Relaxed structures from a DFT study of these cases:
- bulk polar (Pca21) ZrO2; stress-free
- bulk bcc Mo; stress-free
- a shorted capacitor of polar (Pca21) ZrO2 (001) between Mo(110) electrodes; 8 cation planes thick, bcc Mo strained to fit the film, abrupt single-domain model

They can include metastable forms, forms that only their symmetry keeps from distorting, and reference structures, such as a clean host or a free molecule. Many lattices were held, and may come from another functional. Learned potentials proposed many of the starting structures, and made any amorphous part.

A periodic stack of film and electrode (3 H, 55 Mo, 99 O and 48 Zr atoms), relaxed in r2SCAN+rVV10 with its third lattice vector free:
205
Lattice="5.2694 0 0 0 15.1772 0 2.2472 2.0495 31.903" pbc="T T T"
Zr 5.15 5.038 0.041
O 0.832 1.599 0.562
O 3.43 6.035 0.657
O 3.422 11.095 0.676
O 0.795 11.688 0.732
O 3.512 0.998 0.801
O 0.863 6.624 0.82
O 1.474 3.973 1.085
O 4.094 3.632 1.199
O 4.041 8.63 1.152
O 1.412 9.114 1.168
O 4.04 13.689 1.175
O 1.409 14.178 1.18
Zr 0.185 2.559 2.421
Zr 2.781 5.011 2.456
Zr 0.177 7.705 2.495
Zr 2.806 10.078 2.457
Zr 0.177 12.735 2.471
Zr 2.826 15.069 2.501
O 4.594 0.925 3.238
O 1.951 1.603 3.169
O 4.557 6.004 3.181
O 4.581 11.052 3.21
O 1.951 11.745 3.223
O 1.93 6.672 3.257
O 3.835 3.634 3.708
O 1.196 3.968 3.666
O 3.856 8.693 3.73
O 1.233 9.063 3.739
O 1.241 14.104 3.744
O 3.88 13.723 3.75
Zr 2.497 2.621 4.988
Zr 5.122 4.988 4.984
Zr 2.488 7.692 5.033
Zr 5.119 10.047 5.027
Zr 2.491 12.737 5.038
Zr 5.134 15.094 5.04
O 3.354 0.923 5.73
O 0.73 1.62 5.727
O 3.361 5.989 5.724
O 0.714 6.688 5.736
O 0.717 11.743 5.745
O 3.357 11.042 5.753
O 1.442 3.999 6.238
O 4.076 3.615 6.252
O 4.066 8.675 6.294
O 1.428 9.062 6.296
O 4.068 13.728 6.295
O 1.434 14.11 6.292
Zr 5.451 2.631 7.536
Zr 2.814 4.995 7.538
Zr 5.455 7.685 7.568
Zr 2.819 10.035 7.577
Zr 5.448 12.731 7.573
Zr 2.817 15.102 7.562
O 4.593 5.977 8.246
O 4.589 0.926 8.267
O 1.95 1.624 8.267
O 1.957 6.699 8.266
O 4.584 11.036 8.295
O 1.958 11.745 8.273
O 3.873 3.615 8.794
O 1.237 4 8.793
O 3.873 13.731 8.832
O 1.242 14.108 8.826
O 3.877 8.667 8.852
O 1.241 9.063 8.852
Zr 2.501 2.634 10.075
Zr 5.127 5.001 10.079
Zr 2.468 7.701 10.126
Zr 5.109 10.028 10.134
Zr 2.495 12.725 10.106
Zr 5.131 15.094 10.089
O 3.326 5.969 10.749
O 3.373 0.935 10.823
O 6.005 1.612 10.81
O 5.968 6.711 10.804
O 3.347 11.031 10.843
O 5.972 11.752 10.793
O 4.07 3.617 11.332
O 1.433 3.997 11.322
O 4.039 8.66 11.417
O 1.405 9.077 11.42
O 4.074 13.735 11.366
O 1.436 14.106 11.367
Zr 5.447 2.626 12.597
Zr 2.793 5.033 12.594
Zr 5.443 12.709 12.633
Zr 2.817 15.09 12.618
Zr 5.457 7.71 12.697
Zr 2.824 10.02 12.708
O 4.603 5.955 13.238
O 1.96 1.614 13.341
O 1.97 6.742 13.314
O 1.959 11.759 13.32
O 4.568 0.954 13.425
O 4.598 11.018 13.373
O 1.235 3.992 13.837
O 3.879 3.635 13.857
O 3.867 13.731 13.899
O 1.236 14.1 13.915
O 3.885 8.642 13.997
O 1.253 9.098 14.001
Zr 2.529 2.67 15.092
Zr 5.083 5.034 15.114
Zr 2.463 12.694 15.188
Zr 5.108 15.018 15.166
Zr 2.413 7.73 15.283
Zr 5.075 10.019 15.279
O 3.28 5.972 15.744
O 5.867 6.774 15.727
O 3.269 10.962 15.83
O 6.194 1.502 15.897
O 5.943 11.759 15.922
O 3.571 1.076 16.086
O 1.383 4.015 16.294
O 4.017 3.659 16.439
O 3.963 13.686 16.405
O 1.382 14.12 16.496
O 3.945 8.657 16.596
O 1.274 9.09 16.641
Zr 5.518 2.603 17.486
Zr 2.745 5.02 17.67
Zr 2.812 15.159 17.665
Zr 5.352 7.579 17.773
Zr 5.438 12.767 17.771
Zr 2.797 9.986 17.86
O 1.939 6.816 18.071
O 4.602 5.713 18.204
O 3.903 11.572 18.374
O 6.538 11.217 18.66
O 4.494 14.514 18.695
O 1.456 16.347 18.652
O 4.045 2.145 18.794
O 1.392 3.733 18.768
H 3.503 7.963 18.917
H 5.087 9.435 19.07
O 1.761 13.798 19.063
H 6.37 5.61 19.894
Mo 1.899 7.218 20.318
Mo 5.774 15.307 20.328
Mo 2.778 1.628 20.425
Mo 4.597 5.71 20.382
Mo 4.236 8.543 20.401
Mo 6.62 9.866 20.414
Mo 5.13 3.002 20.49
Mo 3.846 11.273 20.529
Mo 6.36 12.48 20.543
Mo 3.443 13.909 20.46
Mo 2.268 4.341 20.599
Mo 5.72 7.771 22.546
Mo 1.91 14.673 22.527
Mo 4.285 16.044 22.51
Mo 6.622 2.231 22.553
Mo 3.771 3.634 22.589
Mo 6.146 5.059 22.605
Mo 3.286 6.433 22.566
Mo 2.835 9.161 22.588
Mo 5.255 10.503 22.63
Mo 2.399 11.884 22.608
Mo 4.817 13.299 22.595
Mo 5.215 2.945 24.738
Mo 4.736 5.719 24.75
Mo 3.327 13.977 24.739
Mo 5.714 15.366 24.727
Mo 2.845 16.747 24.726
Mo 2.33 4.325 24.759
Mo 1.883 7.101 24.752
Mo 4.267 8.458 24.782
Mo 6.679 9.824 24.781
Mo 3.816 11.207 24.777
Mo 6.217 12.597 24.76
Mo 6.65 2.257 26.928
Mo 3.792 3.654 26.934
Mo 3.29 6.356 26.912
Mo 4.748 13.278 26.893
Mo 1.909 14.667 26.887
Mo 4.288 16.038 26.885
Mo 6.183 4.97 26.956
Mo 5.687 7.743 26.952
Mo 2.847 9.184 26.987
Mo 5.228 10.547 26.967
Mo 2.34 11.903 26.978
Mo 5.69 15.25 28.938
Mo 2.934 16.78 28.911
Mo 7.193 7.07 29.02
Mo 4.373 8.405 28.974
Mo 6.146 12.695 29.017
Mo 4.698 5.578 29.102
Mo 3.8 11.4 29.145
Mo 3.241 13.968 29.132
Mo 5.272 2.839 29.161
Mo 2.184 4.165 29.189
Mo 6.641 9.723 29.201
O 3.609 7.019 30.363
O 6.398 5.752 30.505
O 5.644 11.261 30.506
O 2.976 15.556 30.631
O 2.902 10.408 30.717
O 5.552 16.433 30.674
Zr 4.713 9.749 31.844
Zr 7.347 12.108 31.849
Zr 4.69 14.825 31.842
Zr 7.335 17.117 31.79
Zr 4.863 4.604 31.884

A periodic stack of film and electrode (3 H, 55 Mo, 99 O and 48 Zr atoms), relaxed in r2SCAN+rVV10 with its third lattice vector free:
205
Lattice="5.2694 0 0 0 15.1772 0 2.6845 -0.2077 32.0073" pbc="T T T"
Zr 5.083 10.066 0.016
O 0.809 1.618 0.636
O 0.809 11.753 0.588
O 3.458 5.987 0.736
O 0.826 6.592 0.743
O 3.46 11.092 0.738
O 3.45 0.986 0.765
O 1.447 9.058 1.006
O 1.499 3.972 1.124
O 4.136 3.609 1.231
O 4.073 8.613 1.187
O 4.082 13.698 1.173
O 1.453 14.125 1.264
Zr 0.221 2.544 2.466
Zr 2.839 4.938 2.511
Zr 5.463 7.606 2.471
Zr 2.833 10.018 2.453
Zr 0.223 12.698 2.47
Zr 2.855 15.065 2.52
O 4.64 0.875 3.229
O 1.987 1.58 3.216
O 4.598 5.95 3.231
O 1.974 6.636 3.207
O 4.618 10.986 3.166
O 1.963 11.695 3.195
O 1.255 3.946 3.718
O 3.88 8.64 3.726
O 1.25 9.007 3.668
O 3.915 13.672 3.74
O 3.895 3.565 3.755
O 1.274 14.058 3.772
Zr 2.523 2.576 5.04
Zr 5.151 4.928 5.039
Zr 2.523 7.632 5.014
Zr 5.151 9.992 5.001
Zr 2.516 12.693 5.034
Zr 5.165 15.044 5.051
O 3.383 0.868 5.74
O 3.375 5.924 5.727
O 0.742 6.643 5.715
O 3.383 10.981 5.704
O 0.742 11.7 5.72
O 0.755 1.573 5.756
O 4.094 3.554 6.3
O 1.46 3.95 6.288
O 4.097 8.618 6.272
O 1.46 9.013 6.252
O 4.093 13.674 6.296
O 1.461 14.063 6.304
Zr 5.487 2.58 7.581
Zr 2.851 4.939 7.577
Zr 5.482 7.634 7.556
Zr 2.848 9.986 7.552
Zr 5.484 12.684 7.573
Zr 2.847 15.048 7.579
O 4.637 5.911 8.239
O 1.996 6.656 8.237
O 4.623 10.974 8.242
O 2 11.709 8.241
O 4.619 0.873 8.287
O 1.984 1.571 8.303
O 3.915 3.555 8.84
O 1.281 3.948 8.838
O 3.91 8.612 8.818
O 1.276 9.018 8.811
O 3.911 13.679 8.84
O 1.278 14.065 8.837
Zr 2.534 2.585 10.125
Zr 5.154 4.941 10.113
Zr 2.508 7.641 10.101
Zr 5.143 9.986 10.099
Zr 2.517 12.682 10.107
Zr 5.168 15.048 10.108
O 3.347 5.897 10.74
O 5.986 6.676 10.747
O 5.982 11.73 10.75
O 3.357 10.964 10.763
O 3.416 0.886 10.858
O 6.039 1.559 10.862
O 4.099 3.553 11.384
O 1.459 3.951 11.373
O 4.068 8.609 11.365
O 1.433 9.029 11.361
O 4.099 13.69 11.38
O 1.462 14.071 11.384
Zr 2.853 4.966 12.64
Zr 5.483 7.652 12.643
Zr 2.845 9.977 12.645
Zr 5.48 12.675 12.639
Zr 2.851 15.037 12.645
Zr 5.507 2.589 12.663
O 4.68 5.869 13.209
O 2.027 6.714 13.222
O 4.644 10.943 13.246
O 2.018 11.755 13.234
O 2.008 1.573 13.373
O 4.567 0.937 13.546
O 3.963 3.562 13.921
O 1.325 3.946 13.901
O 3.917 8.587 13.913
O 1.282 9.05 13.914
O 3.919 13.682 13.923
O 1.287 14.088 13.942
Zr 5.136 4.982 15.141
Zr 2.62 2.58 15.171
Zr 2.451 7.68 15.188
Zr 5.089 9.987 15.185
Zr 2.463 12.619 15.166
Zr 5.148 14.972 15.212
O 3.281 5.88 15.626
O 5.918 6.732 15.634
O 3.252 10.875 15.676
O 5.903 11.757 15.722
O 6.335 1.387 15.898
O 3.818 1.119 16.394
O 1.431 3.869 16.353
O 3.961 13.677 16.438
O 4.063 3.648 16.531
O 3.962 8.571 16.493
O 6.546 9.082 16.5
O 1.389 13.994 16.569
Zr 5.507 2.477 17.485
Zr 2.764 5.049 17.622
Zr 5.417 7.648 17.699
Zr 5.367 12.714 17.744
Zr 2.808 14.957 17.74
Zr 2.806 9.827 17.764
O 4.663 5.8 18.045
O 2.063 6.919 17.958
O 4.15 11.21 18.158
O 1.778 1.368 18.51
O 6.771 11.342 18.531
O 6.476 3.94 18.801
Mo 6.029 0.202 20.127
Mo 4.79 5.807 20.131
Mo 2.085 7.273 20.087
Mo 3.114 1.694 20.243
Mo 6.746 9.924 20.241
Mo 6.637 12.713 20.228
Mo 3.765 14.064 20.237
Mo 4.397 8.552 20.274
Mo 4.075 11.316 20.258
Mo 5.347 3.031 20.402
Mo 2.504 4.431 20.407
Mo 4.535 0.962 22.368
Mo 6.898 2.33 22.409
Mo 4.017 3.751 22.428
Mo 6.386 5.153 22.395
Mo 3.514 6.505 22.39
Mo 5.928 7.836 22.361
Mo 3.036 9.237 22.371
Mo 5.471 10.624 22.366
Mo 2.614 12.001 22.354
Mo 5.034 13.383 22.368
Mo 2.137 14.797 22.354
Mo 5.957 0.271 24.536
Mo 3.083 1.664 24.548
Mo 6.896 9.917 24.513
Mo 4.04 11.298 24.534
Mo 6.455 12.69 24.507
Mo 3.576 14.075 24.517
Mo 5.46 3.045 24.576
Mo 2.551 4.432 24.597
Mo 4.945 5.81 24.586
Mo 2.095 7.197 24.552
Mo 4.494 8.545 24.561
Mo 4.528 0.959 26.726
Mo 5.492 10.626 26.68
Mo 2.597 11.955 26.678
Mo 5.031 13.395 26.682
Mo 7.388 14.756 26.681
Mo 6.869 2.322 26.767
Mo 3.995 3.726 26.785
Mo 6.392 5.124 26.755
Mo 3.517 6.45 26.812
Mo 5.945 7.841 26.754
Mo 3.051 9.173 26.783
Mo 3.618 13.983 28.72
Mo 3.114 1.473 28.816
Mo 5.484 3.019 28.844
Mo 4.47 8.533 28.829
Mo 4.141 11.248 28.763
Mo 6.426 12.761 28.805
Mo 2.459 4.323 28.906
Mo 4.804 5.818 28.95
Mo 6.784 9.864 28.915
Mo 6.146 0.201 29.03
Mo 7.206 7.063 29.138
H 2.852 12.368 29.551
O 3.349 9.907 30.137
O 4.76 1.57 30.159
O 5.753 11.376 30.203
H 7.306 1.011 30.331
O 3.878 7.206 30.286
O 3.971 4.426 30.409
H 6.525 5.985 30.406
O 6.449 8.569 30.608
O 6.398 13.957 30.648
O 6.629 3.533 30.657
O 3.873 13.889 30.784
Zr 5.248 7.367 31.931
Zr 5.236 12.641 31.882
Zr 5.3 2.393 31.983
Zr 7.852 4.742 31.976
Zr 7.871 14.844 31.974
